Si₃₀C₁₀O₅₅H₃₀ supercell representing OSG (SiCOH) with 1 terminal methyl per 3 Si, reaction Si-CH3 + HBr → Si-Br + CH4 of one molecule with one Si-CH3 bond, for a single bond of 1.83 Å chosen as representative, the attacked Si having 3 O and 1 C nearest neighbours and the leaving C having 3 H and 1 Si at 110°, 111° and 111° to the bond, molecule adjacent prior to reaction by r²SCAN+rVV10 (remark: the glass is a bond-switching model) => distance between the attacked Si and the leaving C 1.83 Å, d(Si–Br) between the attacked atom and the Br from the molecule 4.09 Å, internuclear distance r from the transferred H to the Br of the attacking molecule 1.46 Å, distance between the leaving-group carbon and the transferring hydrogen 3.00 Å